Calculated properties

We ran GGA-PBE on the Y-Cr-Mn compound Y2Cr5Mn in R3m, rhombohedral and found that its unit-cell parameter a is 5.228 Å and its lattice parameter c is 47.28 Å. When gallium aluminum phosphide (GaAlP2) in R3m, rhombohedral is calculated with SCAN, the formation energy per atom is -0.6 eV atom⁻¹. We ran GGA-PBEsol on gold copper iodide (AuCuI2) in R3m, rhombohedral and found that its calculated band-gap energy is 0.3 eV. When gallium aluminum arsenide (GaAl2As3) in P3m1, trigonal is calculated with GGA-PBE, the average volume per atom is 24 Å^3/atom. We ran r²SCAN on Ga2NP in P3m1, trigonal (+2.4% strain applied along the [0001] axis) and found that its frequency of the lowest Γ-point optical mode (negative values denote imaginary frequencies) is 100.1 cm-1. We ran revPBE+SOC on platinum germanide (PtGe) in F-43m, cubic (at a pressure of 4 GPa) and found that its electronic DOS in a window of about ±0.2 eV centered on the Fermi energy is 0.418 states/eV per atom and its mean Fermi speed is 9.196 10⁵ m/s. When CLYC (Cl6Cs2LiY) (+2% strain applied along the [110] axis) is calculated with r²SCAN, the total (electronic + ionic) dielectric constant is 10. We ran r²SCAN on YGaN2 in P4/mmm (remark: doubtful) and found that its electronic DOS in a window of about ±0.2 eV centered on the Fermi energy is 0.092 states/eV per atom. When CN3Ti4 in Cmmm, orthorhombic (+1.6% biaxial (010) strain at constant perpendicular cell length) is calculated with GGA-PBEsol, the calculated band-gap energy is 0.0 eV. When HfSiC2 in P63mc (-0.8% biaxial strain in the (0001) plane) is calculated with GGA-PBEsol (remark: without LO-TO splitting), the top zone-centre optical mode is 838 cm-1. We ran SevenNet-0 (machine-learned potential) on tetragonal O3SrTi and found that its formation energy per atom is -3.2 eV atom⁻¹. In experiments on O3SrTi (Pm-3m), the formation enthalpy is -1680.7 kJ/mol, or -3.4839 eV/atom (298 K). When the Co-V compound CoV2 in Fm-3m, cubic is calculated with PET-OMat-S (machine-learned potential), the average volume per atom is 14 Å^3/atom.